Calculated properties

Within HSE06, an Ir atom occupying a Ti lattice site (Ir_Ti) in rutile titanium(IV) oxide is found to have a distance from the Ir atom to its nearest neighbour, O (charge +3) of 1.87 Å, a displacement of the Ir atom from the lattice site (charge +3) of 0.00 Å, a distance from the Ir atom to its nearest neighbour, O (charge +2) of 1.89 Å, a displacement of the Ir atom from the lattice site (charge +2) of 0.00 Å, a distance from the Ir atom to its nearest neighbour, O (charge +1) of 1.91 Å and a displacement of the Ir atom from the lattice site (charge +1) of 0.01 Å. Within r2SCAN, an Ir atom occupying a Zr lattice site (Ir_Zr) in polar orthorhombic zirconium(IV) oxide is found to have a distance from the Ir atom to its nearest neighbour, O (charge +3) of 1.87 Å, a displacement of the Ir atom from the lattice site (charge +3) of 0.09 Å, a distance from the Ir atom to its nearest neighbour, O (charge -1) of 2.05 Å, a displacement of the Ir atom from the lattice site (charge -1) of 0.41 Å, a distance from the Ir atom to its nearest neighbour, O (charge -3) of 2.00 Å and a displacement of the Ir atom from the lattice site (charge -3) of 0.99 Å.